Task: estimate the GGA-PBEsol result for ordered CsBr$_{0.5}$I$_{0.5}$ (P4/mmm, no. 123) (remark: without LO-TO splitting).
Answer: maximum zone-center phonon frequency (no LO-TO splitting) 79 cm⁻¹

Task: estimate the HSE06@PBE result for AlB$_3$N$_2$As$_2$ (Pmm2, no. 25).
Answer: calculated bandgap 0.93 eV

Task: estimate the GGA-PBE result for NbNiAl$_2$ (I$\bar{4}$m2, no. 119) (+3% biaxial strain in the (001) plane, other dimensions held).
Answer: softest optical mode frequency at q = 0 (negative if unstable) 110.3 cm⁻¹

Task: estimate the optB88-vdW result for TiReSi (P$\bar{6}$2m, no. 189) (+3% uniaxial strain along [0001], other dimensions held).
Answer: DOS near E$_F$ (about ±0.2 eV) 0.271 states/eV per atom, strain energy per atom 12.38 meV/atom and longitudinal stress in uniaxial tension (+) or compression (−) 8.833 GPa